r2SCAN+rVV10 predicts that GaF3 adsorbed on hydroxylated α-Al2O3(0001), with 15.3 bridging OH per nm² (coverage 0.73 per nm², intact) has a net atoms-in-molecules (Bader) charge on the adsorbate of -0.16 e and a ΔE_vac on adsorption of 1.00 eV. r2SCAN with semicore states gives an O atom (bonded to 1 In, 1 Ga and 2 Zn at 1.89 to 2.18 Å) in amorphous 1:1:2 indium-gallium-zinc oxide (defect-free, melt-quenched sample 4) (remark: such values missed their lab check; a learned potential made the glass) a C_Q(¹⁷O) of 1.89 MHz. r2SCAN+rVV10//rev-vdW-DF2 gives the breakup of surface-bound C2H6 into surface-bound C2H5 and H fragments on (021)-oriented, Si-terminated C49 TiSi2 (crystal axes chosen so that a < c < b) (remark: not checked against measurements) a ΔE_rxn (species adsorbed separately) of -0.70 eV. r2SCAN on r2SCAN+rVV10 geometries predicts that a surface Ru atom (bonded to H, O and 9 Ru; 1.1 Å below the adsorbate-free surface's top heavy atom; one of 2 alike) beside the adsorbed product of the step Ru(dmbd)(CO)3 → C9H9O3Ru* + H* (Ru(dmbd)(CO)3 dissociates at a C-H bond of one of the diene's methyls; dmbd = 2,3-dimethylbutadiene) on (2×2)-O/Ru(0001) (0.25 ML, hcp hollow) (surface coverage 0.99 nm⁻²) (remark: the product may have lower forms) has a Bader effective charge of ruthenium in the ground state of 0.29 e, a q_Bader(Ru) with the core hole (hole charge included) of -0.04 e and an initial-state Ru 3d5/2 CLS range over like atoms (max − min) of 0.07 eV. r2SCAN meta-GGA predicts that an O atom (bonded to 1 In and 2 Ga; to 1 In and 3 Ga without the defect; 3.52 Å from the defect) at interstitial H (charge -1; as a hydroxyl; nearest metals Ga at 2.5 Å, Ga at 2.6 Å, Zn at 2.6 Å, In at 2.8 Å and Ga at 2.8 Å) in amorphous In-Ga-Zn oxide (In:Ga:Zn = 1:2:1) (remark: such values missed their lab check; a learned potential made the glass; it may ionize in a larger cell; metals trap two of the electrons, and in HSE06 such forms are almost never as stable as charge +1) has a C_Q(¹⁷O) of 5.04 MHz and a quadrupolar asymmetry of 0.16. r2SCAN meta-GGA predicts that an O atom (bonded to 1 Ga and 2 Zn; 3.91 Å from the defect) at interstitial H (charge -1; as H on metal; nearest metals Zn at 1.6 Å, Zn at 1.7 Å, Zn at 2.4 Å, Zn at 2.8 Å and Ga at 3.5 Å) in amorphous Ga-Zn mixed oxide with a molar Ga-to-Zn ratio of 2:1 (remark: such values missed their lab check; a learned potential made the glass; usually not the lowest form at this charge; includes a lasting rearrangement of the glass) has a C_Q(¹⁷O) of -3.62 MHz and a quadrupolar asymmetry of 0.73. ωB97X-D3(BJ) predicts that the TS for gas-phase activation of CH4 by PtCl2(CO) via oxidative addition to form PtH(CH3)Cl2(CO) (along the singlet reaction coordinate) has an absolute frequency of the imaginary mode of 698 cm^-1 and a Hirshfeld partial charge summed over the first reactant's atoms of -0.06 e. CCSD(T)//ωB97X-D3(BJ) predicts that the gas-phase dissociative electron attachment e⁻ + AsH2(SiMe3) → AsH2 + SiMe3⁻ (remark: not checked against measurements) has a thermodynamic threshold energy at 0 K of 2.01 eV. r2SCAN+rVV10 predicts that a single Mo adatom on one layer of pseudomorphic Pd on Mo(110) (remark: functionals disagree on its spin; the added element's arrangement is assumed) has a d_min(adatom–Pd) at the saddle point of the lowest-energy hopping path of 2.60 Å, a Δz from the clean surface's topmost atom, at the saddle point of the hop with the lowest activation energy of 2.17 Å, a Bader charge at the transition state for the most favourable hop of 0.44 e and an abs(μ_spin) on the adatom (Hirshfeld, easiest-hop saddle) of 4.27 Bohr magnetons. ωB97X-D3(BJ) gives gaseous Rh(SiH3)(CO)⁻ (doublet, anion of: carbonyl(silyl)rhodium) a zero-point energy of 0.827 eV and a largest harmonic wavenumber of 2060 cm^-1. r2SCAN ΔSCF on HSE06 geometries predicts that a Si atom (bonded to 4 Si at 2.35 Å; 8.5 Å into the Si0.75Ge0.25 from the interface) in a stack of SiO2/Si0.75Ge0.25(110) system with the in-plane lattice parameter fixed to that of Si (remark: atoms' shifts narrowly missed their lab check; one small model of the interface; the frozen core made Si's shifts 12% too large in test molecules) has a Si 2p core-level shift with respect to the mean binding energy in the Si0.75Ge0.25 interior of -0.03 eV. HSE06 on r2SCAN geometries gives the metal atom (of those within 4 Å) whose 1s level changes most at an O vacancy (charge +2) in amorphous 2:1:1 indium-gallium-zinc oxide (remark: such values missed their lab check, which had only other elements; a learned potential made the glass; some sites include a lasting rearrangement of the glass) a ¹¹⁵In C_Q magnitude (mean of 13 In sites) of 319 MHz, a smallest ¹¹⁵In NMR quadrupolar coupling magnitude C_Q among 13 sites where the atom in question is indium of 173 MHz, a ¹¹⁵In nuclear quadrupole coupling constant C_Q (absolute value, maximum over 13 indium sites) of 492 MHz, a spread (1 s.d.) in the absolute value of the nuclear quadrupole coupling constant C_Q of ¹¹⁵In among 13 sites where the atom is indium of 109 MHz, a mean absolute nuclear quadrupole coupling constant C_Q of indium-115 across the 6 sites with 4 bonded oxygen neighbours of 342 MHz and a mean absolute nuclear quadrupole coupling constant C_Q of indium-115 across the 5 sites with 5 bonded oxygen neighbours of 315 MHz. LAK on r2SCAN geometries predicts that an O atom (bonded to 1 In, 1 Ga and 2 Zn at 1.87 to 2.30 Å) in low-density a-InGaZnO4 (ρ = 5.53 g/cm³) (defect-free, melt-quenched sample 4) (remark: such values missed their lab check; a learned potential made the glass) has a C_Q(¹⁷O) of -1.73 MHz. r2SCAN+rVV10 gives zinc blende AlN with Zn on 4.17% of the cation sites and Ti on 4.17% of the cation sites (stress-free, one quasi-random Al44Zn2Ti2N48 cell) an average Bader charge of Al of 2.49 e, an average Bader charge of Ti of 2.03 e, an average Bader charge of Zn of 1.07 e and an average Bader charge of N of -2.41 e. harmonic transition-state theory on RPBE//rev-vdW-DF2 predicts that the fragmentation of Ir(211)-bound SiHOC(CF3)(CHC(CF3)(O)) into SiH and hexafluoroacetylacetonate (hfac) adsorbates (hfac: hexafluoroacetylacetonate) has a lg(k_fwd/s⁻¹) at 200 °C of 8.0, a lg(k_fwd/s⁻¹) at 300 °C of 8.8, a lg(k_fwd/s⁻¹) at 400 °C of 9.4 and a log10(k_rev/s⁻¹) at 300 °C, per site at unit coverages of 0.1. rev-vdW-DF2 predicts that the reaction Ni(iPr-amd)* → Ni(CH3CH(CH3)NC(CH2)NCH(CH3)CH3)* + H* on Si-terminated NiSi2(111) (iPr-amd: N,N'-diisopropylacetamidinate) (remark: the barrier may be too low, as DFT didn't follow the whole path) has a d_TS(C-H), breaking bond of 1.85 Å, a ν_imag of the transition state (magnitude, slab frozen) of 379 cm^-1, a transition-state net Bader charge of the adsorbate of -1.37 e and a zero-point energy contribution to the forward activation barrier of -0.22 eV. B2GP-PLYP-D3(BJ)//ωB97X-D3(BJ) gives the gas-phase dissociation MoCl4(PMe3) → MoCl3(PMe3) + Cl (remark: not checked against measurements; a ground state's spin is unsure) a BDE at 0 K of 3.47 eV. PBEsol on r2SCAN+rVV10 geometries gives a free-standing (101) film of 5 cation layers cut from anatase (I41/amd) TiO2 (bare) (remark: not checked against measurements; these methods wrongly put other TiO2 phases below rutile) a ΔE vs. bulk rutile (P42/mnm) of 80.0 meV per cation and a parent-crystal energy referenced to the bulk P42/mnm rutile phase of -63.4 meV per cation. transition-state theory on rev-vdW-DF2//r2SCAN+rVV10 predicts that tetrakis(dimethylamido)hafnium adsorbed on a full inhibitor layer of trimethoxy(propyl)silane (bound by Si(nPr)(OMe)3 → SiC6H15O3* + ½ H2; 1.8 per nm²), less one molecule per cell, on bare Pt(111) (1.67 nm² cell, gas at 10 Pa) (remark: not checked against measurements; with estimated vibrations) has a log₁₀ of the equilibrium fractional surface coverage of the undissociated molecule at 250 °C, reactions excluded of 0.0. unimolecular rate theory on ωB97M-V//PBE0-D3(BJ) gives gaseous SiI3OH (10 Pa mixed with 100 Pa of N2) (remark: this method missed its lab check on main-group rates) a log10 of the total rate of unimolecular breakdown in one step, in s⁻¹, at 100 °C of -19.3, a log10 of the total rate of unimolecular breakdown in one step, in s⁻¹, at 200 °C of -12.4, a log10 of the total rate of unimolecular breakdown in one step, in s⁻¹, at 300 °C of -7.9, a log10 of the total rate of unimolecular breakdown in one step, in s⁻¹, at 400 °C of -4.8 and a T at which k_uni,tot = 0.01 s⁻¹ (one-step decomposition) of 525 °C. PBEsol + Boltzmann transport with a constant relaxation time gives palladium cadmium phosphide (Pd5CdP) (P4/mmm, no. 123) (r2SCAN-relaxed structure) (remark: the same calculation in r2SCAN missed its lab check on Hall coefficients for a constant mean free path; the mean Hall coefficient's sign depends on the scattering that is assumed) a normal Hall coefficient at 295 K (low field along a, negative for n-type conduction) of 0.535 ×10⁻¹⁰ m³/C, a R_H (ordinary, B → 0, B ∥ c, T = 295 K, negative if electron-like) of -2.53 ×10⁻¹⁰ m³/C and a direction-averaged ordinary low-field Hall coefficient R_H at 295 K (negative for electrons) of -0.488 ×10⁻¹⁰ m³/C. r2SCAN+rVV10 predicts that a 5-atom Al cluster on a free monolayer of MoS2, with one top S in 16 missing (lowest form found, unreacted with the surface) (remark: this method missed its lab check) has a formation energy per metal atom (reference: bulk metal) of 0.88 eV and a binding energy per atom relative to free atoms (positive = bound) of 2.86 eV. CCSD(T)//ωB97X-D3(BJ) predicts that gaseous LuI2 (name: lutetium diiodide) (remark: not checked against measurements; probably a little low, as the bonds to iodine come out too short) has an EA_v of 1.76 eV and a VDE (anion) of 1.95 eV. PBEsol on rescaled r2SCAN geometries gives a free-standing 1.86 nm thick (100) film of nickel monoaluminide (NiAl) (Pm-3m, no. 221) (13-atomic-layer slab with two Al-terminated surfaces) (remark: this method missed its lab check on elements' work functions) a workfunction ϕ of 3.98 eV.